First-principles data

[HSE06 + a hydrogenic model with r²SCAN's band mass] beta-Ga2O3 [C2/m], interstitial Ti (remark: a lower state may be missing; less sure for a partly filled d or f shell; the host's gap may be too narrow; this method missed its lab check): (1+/2+) level relative to the valence band maximum = 4.10 eV, (1+/2+) level's depth below the conduction band minimum = 0.12 eV, (0/1+) level relative to the valence band maximum = 4.19 eV, (0/1+) level's depth below the conduction band minimum = 0.03 eV
[r²SCAN] Si₂N₂O [Cmc2₁, no. 36], diffusion of interstitial Ge, path: the lowest for long-range travel along one line, charge +2 (remark: not checked against measurements): activation energy for migration under hydrostatic strain, volume change -1.5% = 0.732 eV, activation energy for migration under hydrostatic strain, volume change +1.5% = 0.633 eV, hopping barrier for (001) biaxial strain of -2% = 0.767 eV, hopping barrier for (001) biaxial strain of +2% = 0.608 eV, hopping barrier at ε = -1% under uniaxial stress σ ∥ [100] = 0.652 eV, hopping barrier at ε = +1% under uniaxial stress σ ∥ [100] = 0.713 eV